HSE06 on r²SCAN geometries gives an O atom (bonded to 1 In and 2 Ga; 3.28 Å from the defect) at interstitial H (charge -1; as a hydroxyl; nearest metals In at 2.6 Å, In at 2.6 Å, In at 2.7 Å, Ga at 2.8 Å and Ga at 2.9 Å) in amorphous In-Ga oxide (In:Ga = 3:1) (remark: such values missed their lab check; a learned potential made the glass; it may ionize in a larger cell; metals trap two of the electrons, and in HSE06 such forms are almost never as stable as charge +1) an oxygen-17 quadrupolar coupling C_Q of 5.99 MHz.
LAK on r²SCAN geometries gives an O atom (bonded to 2 In and 1 Ga; 3.13 Å from the defect) at interstitial H (charge -1; as a hydroxyl; nearest metals Zn at 2.4 Å, Zn at 2.5 Å, In at 2.8 Å, In at 2.9 Å and In at 2.9 Å) in amorphous phase of In-Ga-Zn-O with 2:2:1 cation stoichiometry (remark: such values missed their lab check; a learned potential made the glass; metals trap two of the electrons, and in HSE06 such forms are almost never as stable as charge +1; includes a lasting rearrangement of the glass) an oxygen-17 quadrupolar coupling C_Q of 3.69 MHz.
HSE06 on r²SCAN geometries gives an O atom (bonded to 2 In, 1 Ga and 1 Zn; 3.86 Å from the defect) at an O vacancy (charge +2; the missing O was bonded to 4 In; nearest metals In at 2.2 Å, In at 2.4 Å, In at 2.4 Å, In at 2.4 Å and Zn at 3.6 Å) in amorphous In-Ga-Zn oxide (In:Ga:Zn = 5:1:3) (remark: such values missed their lab check; a learned potential made the glass) an oxygen-17 quadrupolar coupling C_Q of -2.75 MHz.
r²SCAN with semicore states gives an O atom (bonded to 2 Ga and 1 Zn at 1.82 to 1.99 Å) in amorphous InGaZnO4 (cooled at 3 K/ps) (defect-free, quenched sample 5) (remark: such values missed their lab check; a learned potential made the glass) an oxygen-17 quadrupolar coupling C_Q of 4.27 MHz.
HSE06 on r²SCAN geometries predicts that an O atom (bonded to 3 In; 3.19 Å from the defect) at an O vacancy holding two H (charge 0; as two H on metals; the missing O was bonded to 4 In; nearest metals In at 2.1 Å, In at 2.4 Å, In at 2.7 Å, In at 2.8 Å and In at 3.5 Å) in In2O3 in the amorphous phase (remark: such values missed their lab check; a learned potential made the glass; includes a lasting rearrangement of the glass) has an oxygen-17 quadrupolar coupling C_Q of 5.10 MHz.
HSE06 on r²SCAN geometries gives an O atom (bonded to 1 In, 1 Ga and 1 Zn; to 1 In, 1 Ga and 2 Zn without the defect; 2.06 Å from the defect) at interstitial H (charge +1; as a hydroxyl; nearest metals In at 2.5 Å, Zn at 2.5 Å, Zn at 2.5 Å, Ga at 2.9 Å and In at 3.2 Å) in amorphous phase of In-Ga-Zn-O with 1:1:2 cation stoichiometry (remark: such values missed their lab check; a learned potential made the glass; the sign means little, as η is near 1) an oxygen-17 quadrupolar coupling C_Q of 4.41 MHz.
LAK on r²SCAN geometries gives an O atom (bonded to 2 In, 1 Ga and 1 Zn; 3.03 Å from the defect) at interstitial H (charge +1; as a hydroxyl; nearest metals Zn at 2.5 Å, In at 2.6 Å, In at 2.7 Å, In at 2.9 Å and In at 3.2 Å) in amorphous phase of In-Ga-Zn-O with 2:1:1 cation stoichiometry (remark: such values missed their lab check; a learned potential made the glass) an oxygen-17 quadrupolar coupling C_Q of 3.63 MHz.
LAK on r²SCAN geometries gives an O atom (bonded to 3 Ga and 1 Zn; 2.99 Å from the defect) at interstitial H (charge -1; as a hydroxyl; nearest metals Ga at 2.4 Å, Ga at 2.4 Å, Zn at 2.9 Å, Ga at 2.9 Å and Ga at 3.3 Å) in a-GaZnO (Ga:Zn = 5:1) (remark: such values missed their lab check; a learned potential made the glass; metals trap two of the electrons, and in HSE06 such forms are almost never as stable as charge +1) an oxygen-17 quadrupolar coupling C_Q of 2.40 MHz.
DFT (r2SCAN) predicts that an O atom (bonded to 3 Ga; 3.65 Å from the defect) at an O vacancy (charge 0; the missing O was bonded to 3 Ga; nearest metals Ga at 1.3 Å, Ga at 1.7 Å, Ga at 3.0 Å, Ga at 3.2 Å and Ga at 3.3 Å) in Ga2O3 in the amorphous phase (remark: such values missed their lab check; a learned potential made the glass; includes a lasting rearrangement of the glass) has an oxygen-17 quadrupolar coupling C_Q of 5.95 MHz and an electric field gradient asymmetry parameter of 0.10.
DFT (r2SCAN) predicts that an O atom (bonded to 2 In and 2 Zn; 3.44 Å from the defect) at interstitial H (charge -1; as H on metal; nearest metals Ga at 1.6 Å, Zn at 2.0 Å, In at 2.7 Å, Zn at 3.0 Å and Zn at 3.3 Å) in amorphous In-Ga-Zn oxide (In:Ga:Zn = 4:2:3) (remark: such values missed their lab check; a learned potential made the glass; usually not the lowest form at this charge; the sign means little, as η is near 1) has an oxygen-17 quadrupolar coupling C_Q of -2.14 MHz and an electric field gradient asymmetry parameter of 0.98.
DFT (r2SCAN) gives an O atom (bonded to 2 In and 1 Ga at 1.85 to 2.15 Å) (the higher in coupling of 2 such) in a-InGaO (In:Ga = 2:1) (pristine structure from quench run 2) (remark: such values missed their lab check; a learned potential made the glass) an oxygen-17 quadrupolar coupling C_Q of 5.92 MHz and an electric field gradient asymmetry parameter of 0.08.
DFT (r2SCAN) predicts that an O atom (bonded to 3 In; 2.86 Å from the defect) at an O vacancy holding one H (charge -1; as H on metal; the missing O was bonded to 3 In and 1 Ga; nearest metals Ga at 1.6 Å, In at 1.7 Å, In at 2.3 Å, In at 2.5 Å and Ga at 3.7 Å) in amorphous phase of In-Ga-Zn-O with 3:2:1 cation stoichiometry (remark: such values missed their lab check; a learned potential made the glass; it may ionize in a larger cell; metals trap two of the electrons, and in HSE06 such forms are almost never as stable as charge +1) has an oxygen-17 quadrupolar coupling C_Q of 5.75 MHz and an electric field gradient asymmetry parameter of 0.40.